compound  space group  case  functional  remark  result
amorphous In-Ga-Zn oxide (In:Ga:Zn = 3:1:1)  -  O atom (bonded to 3 In; 3.78 Å from the defect) at an O vacancy holding one H (charge -1; as H on metal; the missing O was bonded to 3 In; nearest metals In at 1.8 Å, In at 2.0 Å, In at 2.5 Å, Zn at 2.6 Å and In at 3.6 Å)  r2SCAN  not checked against measurements; a learned potential made the glass; metals trap two of the electrons, and in HSE06 such forms are almost never as stable as charge +1; without the cell's charged background, about 0.2 eV higher per unit of positive charge; with the core hole its sign may differ  initial-state O 1s binding-energy shift (relative to its element's mean in the defect-free film) -0.35 eV; initial-state O 1s binding-energy shift (relative to the same atom without the defect) -0.23 eV
orthorhombic Hf₀.₅Zr₀.₅O₂ capacitor with TiN(111) electrodes and an excess of 5.6 oxygen atoms per nm²  -  Ti atom (bonded to 3 N at 2.08 to 2.23 Å, 1 C at 2.09 Å and 2 O at 2.18 to 2.19 Å; bonded to the added C; in the electrode's outer plane that the polarization points away from) at C on O's site (1.4 Å outside the electrode's outer plane that the polarization points away from) in a stack  r2SCAN ΔSCF  atoms' shifts narrowly missed their lab check; one small model of the interface; the oxide has a head-to-head domain wall  core-level Ti 2p3/2 binding energy (from the Fermi level, calibrated to one measured line) 455.05 eV; core-level Ti 2p binding-energy shift (relative to the mean line inside the electrode without the defect) -0.10 eV
gas-phase reaction PbCl2 → PbCl + Cl  -  -  a collision-limit estimate on ωB97M(2)//PBE0-D3(BJ)  not checked against measurements; spin-orbit coupling is treated only roughly  log10 of an upper bound on the high-pressure rate constant in s⁻¹ (200 °C) -20.0; log10 of an upper bound on the high-pressure rate constant in s⁻¹ (300 °C) -13.7; log10 of an upper bound on the high-pressure rate constant in s⁻¹ (400 °C) -9.4
α-cristobalite SiO₂(101) with 4.9 Q³ silanols/nm²  -  Sn atom (in C6H18N3Sn; bonded to 3 N, and to O of the surface) of the adsorbed product of the step O-H* + Sn(NMe2)4 → O-Sn(NMe2)3* + HNMe2, surface coverage 0.61 nm⁻²  HSE06 ΔSCF on r2SCAN+rVV10 geometries  its lab check passed, but had no case like this; its calibration, in a metal, may not carry over; the product may have lower forms  core-level Sn 3d5/2 binding energy (from the vacuum level of the adsorbate-free surface, calibrated to one measured line) 492.94 eV
the reaction AlF2* → AlF* + F* on Al/Ni-terminated NiAl(110)  -  -  optB88-vdW//rev-vdW-DF2  the same calculation in rev-vdW-DF2 missed its lab check  activation barrier from the adsorbed reactant 0.80 eV
bare m-HfO₂(1̄11) surface  -  reaction Hf* + CF3COOH(g) → Hf(CF3COO)* + H* (on O) at a top Hf atom (originally bonded to 6 O), 1.31 nm² supercell  rev-vdW-DF2//r2SCAN+rVV10  not checked against measurements  reaction energy of the ligand's uptake -2.66 eV
reaction SiCl(SH)(g) → Si(SH)(g) + Cl(g)  -  -  B2GP-PLYP-D3(BJ)//ωB97X-D3(BJ)  not checked against measurements  bond dissociation energy at 0 K 4.29 eV
peroxide-type STH defect (q = +2) in a-InGaZnO (In/Ga/Zn = 2/1/3)  -  on atoms up to a few Å from an O site at the VB top, whose original bonds measured 1.89, 1.92 and 1.96 Å to Zn and 2.11 Å to In  HSE06  a learned potential made the glass; not checked against measurements, and a related check on crystals missed; one site in one model  transition level below conduction band (+2/0) 1.22 eV; transition level above valence band (+2/0) 1.01 eV
bare Au(111) surface  -  ordered monolayer of the carboxylic acid C5H10O2 (R-COOH → RCOO* + ½ H2, R = butyl), areal density 4.58 nm⁻², 1-molecule supercell  r2SCAN+rVV10 on rev-vdW-DF2 geometries  this kind of calculation missed its lab check; such changes were mostly too negative; without the herringbone reconstruction  change in work function on coating -0.76 eV
3C-silicon carbide  -  fluorine atom occupying a carbon lattice site (F_C), most stable geometry for each charge state  HSE06  not checked against measurements  relaxation volume (charge +3, Fermi level at the valence band top) 4.5 Å³; relaxation volume (charge +3, Fermi level at the conduction band bottom) 3.3 Å³; slope of the formation energy with tensile biaxial strain in the (001) plane (charge +3, Fermi level at the valence band top) -87 meV/%; slope of the formation energy with tensile strain under uniaxial stress along [110] (charge +3, Fermi level at the valence band top, minimum over orientations) -55 meV/%; slope of the formation energy with tensile strain under uniaxial stress along [110] (charge +3, Fermi level at the valence band top, maximum over orientations) -37 meV/%
one Hf atom on free-standing monolayer 1T-PtSe2 with one Se vacancy in the upper face  -  -  rev-vdW-DF2 on r2SCAN+rVV10 geometries  not checked against measurements; may not be converged; from below, a trap on the path costs more to leave  barrier to pass through the sheet from where it lands (from above) 3.16 eV; barrier to pass through the sheet from where it lands (from below) 0.17 eV
reaction RuO(Cp)* → Ru(Cp)* + O* on Ru(0001)  -  -  rev-vdW-DF2  this method missed its lab check  activation barrier from the adsorbed reactant 0.15 eV
adsorbate-free amorphous Al₂O₃  -  ligand transfer O* + SO2Cl2 → O-SO2Cl* + Cl*, which hands Cl to a top Al atom (originally bonded to 3 O), 1.11 nm² supercell  r2SCAN+rVV10  one patch of a glass that a learned potential made  Bader charge of the reacting O atom at the transition state -1.59 e; Bader charge of the reacting Al atom at the transition state 2.55 e; Bader charge of the reacting S atom at the transition state 2.93 e; Bader charge of the reacting Cl atom at the transition state -0.30 e
carbon  Fd3̄m  magnesium interstitial defect (Mgᵢ), [defect] = 1×10²⁰ cm⁻³, q = +2, ignoring scattering from mobile carriers  HSE06 (partly with r2SCAN force constants) + T-matrix and Boltzmann transport  the same calculation in r2SCAN missed its lab check on dopants that give free carriers; from a small supercell, whose images affect the defect strongly  lattice thermal conductivity at 300 K (with only the defect's force-constant change, as if it had no mass) 812 W/(m K)
free pair of neutral tantalum atoms  -  putative electronic ground state  scalar-relativistic r2SCAN  -  highest occupied orbital energy (0.9 Å apart) -5.49 eV; highest occupied orbital energy (1 Å apart) -5.01 eV; highest occupied orbital energy (1.1 Å apart) -4.76 eV; highest occupied orbital energy (1.2 Å apart) -4.66 eV; highest occupied orbital energy (1.3 Å apart) -4.10 eV; highest occupied orbital energy (1.4 Å apart) -3.45 eV
the aqueous cleavage of the Si-O bond of Si(OH)2F-OSiH3 (a cluster model of SiO2) by H3PO4  -  3 further explicit waters, etchant at 1 mol/L, associative path  DLPNO-CCSD(T)/CBS//B3LYP-D4 plus ωB97M-V/SMD solvation  this method missed its lab check  Gibbs energy barrier at 25 °C (largest rise from the reactants or any minimum reached first) 81.2 kJ/mol; log10 of the Eyring rate per bond in s⁻¹ (25 °C, 1 mol/L of etchant) -1.4